DFT results

Q: What does DFT-r2SCAN give for an O atom (bonded to 1 In, 2 Ga and 1 Zn; 2.78 Å from the defect) at an O vacancy holding two H (charge +2; as one H on metal and a hydroxyl; the missing O was bonded to 2 Ga and 1 Zn; nearest metals Ga at 1.8 Å, Ga at 1.9 Å, Zn at 2.5 Å, Zn at 3.9 Å and Ga at 3.9 Å) in amorphous InGaZnO4 (remark: not checked against measurements; a learned potential made the glass; without the cell's charged background, about 0.2 eV higher per unit of positive charge; with the core hole its sign may differ)?
A: The initial-state O 1s core-level binding energy shift relative to the O average in the defect-free film is 0.87 eV and the ΔE_B(O 1s, initial state) with respect to the same site in the defect-free cell is 0.54 eV.